formula & case & functional & remark & (0/-1) charge transition level above the VBM of GaN [eV] & (-1/-2) charge transition level above the VBM of GaN [eV] & (-2/-3) charge transition level above the VBM of GaN [eV] \\
\hline
a Ga vacancy near the interface of pseudomorphic Al0.25Ga0.75N on GaN(0001) & 6.1 Å into the Al0.25Ga0.75N from interface 2, the N face, (000-1), of GaN against Al0.25Ga0.75N, at a site bonded to 4 N & HISS & one site in one model; the same calculation in HSE06 missed its lab check & 1.58 & 2.09 & 2.56 \\